Calculated properties

Compound, Space group, Theory, Absorption cross section per unit volume of a small sphere in water from 400 to 700 nm [μm²/μm³], Absorption cross section per unit volume of a small sphere in water from 700 to 1350 nm [μm²/μm³]
Al9 Co2 La1, "I41/amd, #141", DFT (r2SCAN), 12, 3.9